DFT results

ScSiO [P4/nmm] | DFT (r2SCAN) | density ρ 3.30 g/cm3 | decomposition energy (negative if stable) 138 meV/atom | cohesive energy per atom 6.04 eV atom⁻¹ | density of states at the Fermi level 0.17 per eV per atom
Ta₂Ni₃Ru₃ [P-6m2] | DFT (r2SCAN) | E_f -0.24 eV atom⁻¹